Calculations on orthorhombic Sr2SbVO6 (space group Amm2) with DFT (PBE) yield a density of states within about 0.4 eV of the Fermi energy of 0.235 states/eV per atom, a near-EF spin polarization of 72.22 % and a largest atomic spin magnetic moment of 0.703 μ_B. Calculations on orthorhombic ordered Ge0.5Si2.5C (space group Amm2) with r2SCAN+rVV10 yield a density of states within about 0.4 eV of the Fermi energy of 0.135 states/eV per atom. With DFT (PBE), we obtain for a N-for-O substitution (site 3 of 4) in orthorhombic Re2MoO9 (space group Cmmm) (1 in 18) a density of states within about 0.4 eV of the Fermi energy of 0.245 states/eV per atom. Calculations on W substituting for Mo in NbMoSe4 (space group P-6m2) (1 in 4) with optB88-vdW yield a density of states within about 0.4 eV of the Fermi energy of 0.397 states/eV per atom. Calculations on Sb substituting for Sn in Pt6GaSn (space group P4/mmm) (1 in 4) with optB88-vdW (remark: doubtful) yield a density of states within about 0.4 eV of the Fermi energy of 0.424 states/eV per atom. With r2SCAN meta-GGA, we obtain for a Br-for-Se substitution (site 2 of 3) in trigonal Nb2W2S5Se3 (space group P3m1) (1 in 9) (remark: doubtful) a density of states within about 0.4 eV of the Fermi energy of 0.321 states/eV per atom. With AM05, we obtain for trigonal Ba3N (space group P-31m) a density of states within about 0.4 eV of the Fermi energy of 0.630 states/eV per atom. Calculations on a Pt-for-Ir substitution in orthorhombic PdCoIr2Si8 (space group Cmmm) (1 in 4) with AM05 yield a density of states within about 0.4 eV of the Fermi energy of 0.230 states/eV per atom. Calculations on a neutral Si vacancy (next to 4 Si) in Si7C (space group P-43m) (32-atom cell) with DFT (PBE) yield a density of states within about 0.4 eV of the Fermi energy of 0.130 states/eV per atom. With WC, we obtain for Zr3TiC4 (space group Pm-3m) a density of states within about 0.4 eV of the Fermi energy of 0.167 states/eV per atom. With DFT (PBEsol), we obtain for triclinic Cd3AuP6 (space group P-1) a density of states within about 0.4 eV of the Fermi energy of 0.268 states/eV per atom. With r2SCAN meta-GGA, we obtain for tetragonal InBSb2 (space group P-4m2) a density of states within about 0.4 eV of the Fermi energy of 0.104 states/eV per atom. With GFN1-xTB (tight binding), we obtain for a N-for-C substitution (site 1 of 3) in trigonal Si3C (space group P3m1) (16.7% N) a density of states within about 0.4 eV of the Fermi energy of 0.236 states/eV per atom. With r2SCAN+D3(BJ)-ATM, we obtain for rhombohedral HfTaC2 (space group R-3m) a density of states within about 0.4 eV of the Fermi energy of 0.256 states/eV per atom. With DFT-LDA, we obtain for tetragonal YC2 (space group I4/mmm) a density of states within about 0.4 eV of the Fermi energy of 0.267 states/eV per atom. With DFT (PBE), we obtain for a neutral Al-on-Co antisite in cubic Co4Al3Fe (space group Im-3m) (32-atom cell) (remark: doubtful: the average over energy may be far from the value at the Fermi level itself, and can even change the other way) a density of states within about 0.4 eV of the Fermi energy of 0.467 states/eV per atom and a near-EF spin polarization of 22.44 %. With DFT (PBE), we obtain for trigonal Ru2Co3AgAl6 (space group P-3m1) a density of states within about 0.4 eV of the Fermi energy of 0.461 states/eV per atom, a near-EF spin polarization of -3.73 % and a largest atomic spin magnetic moment of 0.575 μ_B. With rev-vdW-DF2, we obtain for a neutral native Ga interstitial in trigonal GaCCl (space group P-3m1) (24-atom cell) a density of states within about 0.4 eV of the Fermi energy of 0.146 states/eV per atom. Calculations on a neutral Ti vacancy in Ti2NbAl9 (space group C2/m) (36-atom cell) with r2SCAN meta-GGA yield a density of states within about 0.4 eV of the Fermi energy of 0.337 states/eV per atom. With rev-vdW-DF2, we obtain for a neutral native W interstitial in trigonal TaWS3Te (space group P3m1) (24-atom cell) a density of states within about 0.4 eV of the Fermi energy of 0.364 states/eV per atom. With r2SCAN meta-GGA, we obtain for an O-for-P substitution (site 2 of 3) in monoclinic Ti6CP5 (space group P2/m) (20% O) a density of states within about 0.4 eV of the Fermi energy of 0.542 states/eV per atom. Calculations on a P-for-B substitution in hexagonal rhenium diboride (space group P63/mmc) (6.25% P) with DFT-LDA yield a density of states within about 0.4 eV of the Fermi energy of 0.166 states/eV per atom. Calculations on Pt substituting for Ru (site 4 of 7) in Ru5Rh (space group Pmm2) (5% Pt) with DFT (PBE) yield a density of states within about 0.4 eV of the Fermi energy of 0.938 states/eV per atom. With DFT (PBE), we obtain for Hf substituting for Zr (site 2 of 3) in Zr10AlGaSn6 (space group P-31m) (10% Hf) a density of states within about 0.4 eV of the Fermi energy of 0.619 states/eV per atom. Calculations on Au substituting for Ru in RuNiSi4 (space group P4/mmm) (1 in 4) with revTPSS yield a density of states within about 0.4 eV of the Fermi energy of 0.258 states/eV per atom. With GFN1-xTB (tight binding), we obtain for a neutral Nb-site vacancy in a sheet of NbS2 (niobium disulfide) (36-atom cell) a density of states within about 0.4 eV of the Fermi energy of 0.895 states/eV per atom. With DFT (PBEsol), we obtain for tetragonal TiNbC2 (space group P4/mmm) a density of states within about 0.4 eV of the Fermi energy of 0.299 states/eV per atom. With r2SCAN meta-GGA, we obtain for an As-for-Si substitution (4-fold site) in tetragonal ZrCuSi2 (space group P4/nmm) (under -1% of biaxial strain in the (001) plane (on the ordered crystal's own axes), 1 in 16) a density of states within about 0.4 eV of the Fermi energy of 0.280 states/eV per atom. With vdW-DF2, we obtain for Fe substituting for Mo in Nb2WMoS8 (space group Pmm2) (1 in 4) (remark: doubtful) a density of states within about 0.4 eV of the Fermi energy of 0.355 states/eV per atom. With DFT (PBE), we obtain for a neutral N vacancy (next to 4 Hf and 2 Zr) in HfZr2N3 (space group I4/mmm) (30-atom cell) a density of states within about 0.4 eV of the Fermi energy of 0.334 states/eV per atom. Calculations on a Cl-for-S substitution (next to 3 Ti) in trigonal TiVS2Se2 (space group P3m1) (25% Cl) with DFT-LDA yield a density of states within about 0.4 eV of the Fermi energy of 0.645 states/eV per atom, a near-EF spin polarization of -3.22 %, a total spin moment per cell of 1.206 μ_B and a largest atomic spin magnetic moment of 0.467 μ_B. With DFT-LDA, we obtain for a neutral S-on-Se antisite in hexagonal TiMoS2Se2 (space group P-6m2) (24-atom cell) (remark: doubtful) a density of states within about 0.4 eV of the Fermi energy of 0.368 states/eV per atom.